Calculations on Nd2CoO4 (space group I4/mmm) with DFT (PBE) yield a calculated density of 7.677 g/cm^3, a nearest-neighbor distance averaged over all atoms of 2.100 Å, a unit-cell edge length a of 3.770 Å, a cell parameter along the c axis of 12.53 Å and a ⟨d$_{NN}$⟩ (Co site, 4-fold coordination) of 1.885 Å.

With DFT (PBEsol), we obtain for anti-NiAs-type NbN a calculated density of 8.360 g/cm^3, a nearest-neighbor distance averaged over all atoms of 2.219 Å, a unit-cell edge length a of 2.906 Å, a cell parameter along the c axis of 5.808 Å and a ⟨d$_{NN}$⟩ (Nb site, 6-fold coordination) of 2.219 Å. When it is measured, a = 2.968, c = 5.548 Å (hexagonal). When NbN (NaCl type, Fm-3m) is measured, the density is 8.4 g/cm³.

With DFT (PBEsol), we obtain for HScO2 (space group Pa-3) a calculated density of 3.723 g/cm^3, a nearest-neighbor distance averaged over all atoms of 1.442 Å, a unit-cell edge length a of 5.181 Å and a ⟨d$_{NN}$⟩ (Sc site, 6-fold coordination) of 2.134 Å. Experimentally, HScO2 (orthorhombic, Cmcm) has a density of 3020 kg/m³.

Calculations on Ag$_3$Co (space group Cmmm) with DFT (PBEsol) yield a calculated density of 10.36 g/cm^3, a nearest-neighbor distance averaged over all atoms of 2.644 Å, a unit-cell edge length a of 2.911 Å, a lattice constant b of 4.568 Å, a cell parameter along the c axis of 9.217 Å and a ⟨d$_{NN}$⟩ (Ag site, 14-fold coordination) of 2.914 Å.

Calculations on Ti$_3$LiS$_6$ (space group P$\bar{3}$m1) with PBE+D3(BJ) yield a calculated density of 3.389 g/cm^3, a nearest-neighbor distance averaged over all atoms of 2.422 Å, a unit-cell edge length a of 3.365 Å, a cell parameter along the c axis of 17.14 Å and a ⟨d$_{NN}$⟩ (Ti site, 6-fold coordination) of 2.422 Å.

Calculations on CrH$_2$ (space group Fm$\bar{3}$m) with DFT (PBE) (remark: not the ground state) yield a calculated density of 5.177 g/cm^3, a nearest-neighbor distance averaged over all atoms of 1.779 Å, a unit-cell edge length a of 4.107 Å and a ⟨d$_{NN}$⟩ (Cr site, 8-fold coordination) of 1.779 Å.

Calculations on Ru$_4$TaTi (space group F$\bar{4}$3m) with DFT (PBE) yield a calculated density of 11.35 g/cm^3, a nearest-neighbor distance averaged over all atoms of 2.680 Å, a unit-cell edge length a of 7.182 Å and a ⟨d$_{NN}$⟩ (Ru site, 6-fold coordination) of 2.539 Å.

With DFT (PBE), we obtain for ordered Mg$_{0.5}$Zn$_{0.5}$Te (space group Cm) a calculated density of 4.499 g/cm^3 and a nearest-neighbor distance averaged over all atoms of 2.709 Å.